Computed values

* complex of one oxygen vacancy and 2 hydrogen atoms near the interface of orthorhombic-phase Hf₀.₅Zr₀.₅O₂(100) on amorphous SiO₂, 1.8 Å into the orthorhombic Hf0.5Zr0.5O2 from interface 1: DFT-r2SCAN (remark: one site in one model; shallow levels aren't counted; the passivant doesn't stay bonded at the defect; the defect moves or rebonds away from this site) lowest-formation-energy charge state at the VBM of orthorhombic Hf₀.₅Zr₀.₅O₂ 4 e, lowest-formation-energy charge state at the CBM of orthorhombic Hf₀.₅Zr₀.₅O₂ -2 e